Calculated properties

Mn_Ti substitutional defect at the coherent heterointerface of C54 TiSi$_{2}$(001) and α-quartz SiO$_{2}$(0001) (O-terminated), most stable site, one solute atom per 0.59 nm², matched at 1:1 surface cells, rotated by 0.1°, SiO2 strained by -2.9% and -3.4%, with a the shortest axis and c the longest by DFT-r2SCAN (remark: an idealized interface, with no sites tried inside the SiO2) -> shortest Mn-Si distance from the solute 2.33 Å, shortest Mn-O distance from the solute 2.69 Å, shortest Mn-Ti distance from the solute 2.97 Å, Bader charge of the Mn solute 0.30 e, Hirshfeld magnetic moment of the Mn solute 2.35 μB, Voronoi volume of the Mn solute 13.3 Å³
Mn_Co at the Σ11 (113)[1$\bar{1}$0] symmetric tilt grain boundary in CaF2-type CoSi$_{2}$, most stable site, one solute atom per 0.94 nm² by DFT-r2SCAN -> shortest Mn-Si distance from the solute 2.32 Å, shortest Mn-Co distance from the solute 2.64 Å, Bader charge of the Mn solute 0.22 e, Hirshfeld magnetic moment of the Mn solute 1.78 μB, Voronoi volume of the Mn solute 11.8 Å³